Calculated properties

Crystal & Space group & Theory & Result \\
\hline
orthorhombic La$_3$PS$_6$ & #36 & r2SCAN+rVV10 & shortest P–S bond length 2.14 Å; shortest La–S bond length 2.79 Å \\
CaTiO3 & Imma & r²SCAN & shortest Ti–O bond length 1.95 Å; shortest Ca–O bond length 2.32 Å \\
orthorhombic Co$_2$Ca$_2$GeC & #71 & r²SCAN & shortest Co–C bond length 1.75 Å; shortest Co–Ge bond length 2.33 Å; shortest Ca–C bond length 2.58 Å \\
cubic OsNbLiGe & #216 & r²SCAN & shortest Li–Ge bond length 2.65 Å; shortest Li–Nb bond length 2.65 Å; shortest Nb–Os bond length 2.65 Å \\
trigonal SnGa$_2$Ni$_2$ & #164 & r²SCAN & shortest Ni–Ga bond length 2.37 Å; shortest Ni–Sn bond length 2.55 Å \\
SrAuIn2Ge & I4mm & r²SCAN & shortest Au–Ge bond length 2.52 Å; shortest Au–In bond length 2.80 Å; shortest Sr–Ge bond length 3.43 Å \\
trigonal Ir$_2$SrAs$_2$ & #154 & r²SCAN & shortest Ir–As bond length 2.36 Å; shortest Sr–As bond length 3.17 Å \\
tetragonal Al$_2$Au$_4$Sr & #139 & r²SCAN & Al–Al nearest-neighbor distance 2.74 Å; Au–Au nearest-neighbor distance 2.79 Å; shortest Sr–Au bond length 2.96 Å \\
cubic ZnCuCoTi & #216 & r²SCAN & shortest Co–Zn bond length 2.56 Å; shortest Ti–Co bond length 2.56 Å; shortest Ti–Cu bond length 2.56 Å \\
KMo3Te3 & P63/m & r2SCAN+rVV10 & Mo–Mo nearest-neighbor distance 2.64 Å; shortest Mo–Te bond length 2.82 Å; shortest K–Te bond length 3.59 Å \\
BiMnVO5 & P-1 & r2SCAN+U & shortest V–O bond length 1.67 Å; shortest Mn–O bond length 2.00 Å; shortest Bi–O bond length 2.05 Å \\
orthorhombic Ga$_4$MgBa$_3$ & #59 & r²SCAN & Ga–Ga nearest-neighbor distance 2.68 Å; shortest Mg–Ga bond length 2.70 Å; shortest Ba–Mg bond length 3.29 Å \\
BaNiIrSi2 & I-4m2 & r²SCAN & shortest Ir–Si bond length 2.33 Å; shortest Ni–Si bond length 2.33 Å; shortest Ba–Si bond length 3.44 Å \\
monoclinic C$_{13}$H$_{19}$N$_3$O$_2$ & #4 & r2SCAN+rVV10 & shortest C–H bond length 1.09 Å; N–N nearest-neighbor distance 1.25 Å; shortest C–O bond length 1.43 Å; shortest C–N bond length 1.46 Å \\
Y3Pt2Al3 & Pnma & r²SCAN & shortest Pt–Al bond length 2.52 Å; shortest Y–Pt bond length 3.01 Å; shortest Y–Al bond length 3.02 Å \\
monoclinic Lu$_5$KSe$_8$ & #12 & r2SCAN+rVV10 & shortest Lu–Se bond length 2.73 Å; shortest K–Se bond length 3.60 Å \\